[r²SCAN+D3(BJ)+SOC] tetragonal HfMo2CN2 [I4mm], keeping the HfNb2CN2 lattice: density of states within about 0.2 eV of the Fermi energy = 0.446 states/eV per atom
[r2SCAN] tetragonal W2Mo [P4/mmm]: density of states within about 0.2 eV of the Fermi energy = 0.465 states/eV per atom, free-carrier plasma energy averaged over all directions = 7.359 eV, Drude plasma frequency for light polarized in the basal plane = 7.340 eV, free-carrier plasma energy in the c direction = 7.397 eV, orientationally averaged ρλ figure of merit = 8.090 10⁻¹⁶ Ω m², in-plane ρλ product = 8.227 10⁻¹⁶ Ω m²
[r2SCAN] V4FeNi [P4/mmm] (remark: doubtful): density of states within about 0.2 eV of the Fermi energy = 0.695 states/eV per atom, electron spin polarization in an energy window around E_F = 9.16 %, largest on-site spin moment = 2.344 Bohr magnetons
[LDA] tetragonal NbZn2Ag [P4/mmm], keeping the NbAu2Ag lattice: density of states within about 0.2 eV of the Fermi energy = 0.432 states/eV per atom, ⟨v_F⟩ = 5.693 10⁵ m/s
[PBEsol] orthorhombic Ru2CuAl [Pmmm]: density of states within about 0.2 eV of the Fermi energy = 1.347 states/eV per atom, ⟨v_F⟩ = 3.269 10⁵ m/s, modulus of rigidity (Hill average) = 98.23 GPa, E_Hill = 258.0 GPa, free-carrier plasma energy averaged over all directions = 6.634 eV, Drude plasma frequency for light polarized in the basal plane = 6.811 eV
[WC] orthorhombic ZnZrTa [Cmme], keeping the MgZrTa lattice: density of states within about 0.2 eV of the Fermi energy = 1.091 states/eV per atom
[PBEsol] Ti4AlN2S [P-6m2]: density of states within about 0.2 eV of the Fermi energy = 0.486 states/eV per atom, modulus of rigidity (Hill average) = 121.7 GPa, E_Hill = 296.5 GPa, C11 = 312.6 GPa, C12 = 92.26 GPa, C13 = 110.4 GPa
[r²SCAN+D3(BJ)-ATM+SOC] TiNb2Ga [P42/mmc], on the lattice of TiNb2Sn: density of states within about 0.2 eV of the Fermi energy = 1.363 states/eV per atom
[LDA] 3R-NbSe2, uniaxial [11-20] strain of -1.5%, laterally clamped: density of states within about 0.2 eV of the Fermi energy = 0.855 states/eV per atom, ⟨v_F⟩ = 2.687 10⁵ m/s, strain energy per atom = 2.602 meV/atom, σ (uniaxial, tension positive) = -2.466 GPa
[r2SCAN] Hf5BN4 [I4/m]: density of states within about 0.2 eV of the Fermi energy = 0.243 states/eV per atom
[r²SCAN+D3(BJ)] trigonal Hf3S2Se2Te2 [P3m1], (0001)-plane biaxial strain: -2.25%: density of states within about 0.2 eV of the Fermi energy = 0.207 states/eV per atom, strain energy per atom = 11.16 meV/atom, mean in-plane normal stress in the tension-positive convention = -3.016 GPa
[HSE06] Y2CoPtC [P4/mmm]: density of states within about 0.2 eV of the Fermi energy = 0.349 states/eV per atom